DFT results

r2SCAN+rVV10 predicts that the band of the rock of CH3 bonded to Si (mixed with the antisymmetric Si-C stretch of CH3 bonded to Si; the 2nd highest in wavenumber of 3 such; 2 modes per cell) at the reacting site before the step O-SiMe3* + SiH2(NEt2)2 → O-SiH2(NEt2)* + SiMe3(NEt2) (earlier: SiMe3(NMe2) binds at O-H and loses NMe2 as HNMe2) on hydroxylated α-cristobalite SiO2(101) (single silanols, 4.9 OH/nm²) (in-plane cell area of 1.6 nm²) (remark: such values missed their lab check in r2SCAN+rVV10) has an ω_harm (lowest mode of the band) of 758 1/cm and a highest harmonic normal-mode frequency within the band of 767 1/cm.